With TM, we obtain for HgS$_3$Zn$_2$ (#156) an average electron effective mass of 0.12 m₀.